DFT results

hydroxylated anatase TiO2(001), with 4.7 terminal OH per nm², C atom (bonded to 2 C and N) of intact adsorbed aniline, coverage 0.78 per nm² by HSE06 ΔSCF on r2SCAN+rVV10 geometries (remark: the real surface's full reconstruction is left out) -> binding energy E_b of the carbon 1s level with respect to the vacuum level of the surface without adsorbates (calibrated to one measured line) 291.39 eV
monoclinic HfO2 (-111) surface after fluorination (18.3 × 10¹⁴ F atoms/cm²), C atom (bonded to 3 H and S) of intact adsorbed MeSH, adsorbate coverage of 0.76 per nm² by r2SCAN ΔSCF on r2SCAN+rVV10 geometries (remark: its lab check passed, but had no case like this; the surface is metastable, as it has a lower form; a bond of the surface opens) -> binding energy E_b of the carbon 1s level with respect to the vacuum level of the surface without adsorbates (calibrated to one measured line) 291.54 eV
Ge(100)-p(2×2) (clean, buckled dimers), C atom (in C2H6N; bonded to 3 H and N; one of 2 alike) of the adsorbed product of the step SiH(NMe2)3 → SiH(NMe2)2* + NMe2*, adsorbate coverage of 0.78 per nm² by PBEsol ΔSCF on r2SCAN+rVV10 geometries (remark: its lab check passed, but had no case like this; the product may have lower forms) -> binding energy E_b of the carbon 1s level with respect to the vacuum level of the surface without adsorbates (calibrated to one measured line) 290.00 eV
adsorbate-free Cu(100), C atom (in C5O5W; bonded to O and W) of reacted W(CO)6 (split into C5O5W (on Cu) and CO (on Cu)), adsorbate coverage of 0.99 per nm² by r2SCAN ΔSCF on r2SCAN+rVV10 geometries (remark: its lab check passed, but had no case like this; other products may be lower; a charge-transfer final state, so the main line may lie higher) -> C 1s core-level binding energy (CLBE, Fermi-level reference, aligned to one measured peak) 286.14 eV